When a tungsten-on-niobium substitution (next to 4 C and 1 N) in tetragonal Nb$_2$Zr$_2$CN (P4mm) (on 1 of 8 sublattice sites) is calculated with r2SCAN+D3(BJ)-ATM+SOC, the density of states within about 0.4 eV of the Fermi energy is 0.634 states/eV per atom. When triclinic SnHgAgLiS$_3$Te (P1) is calculated with DFT-PBEsol, the mean interatomic distance between lithium and its 4 nearest neighbouring atoms is 2.494 Å.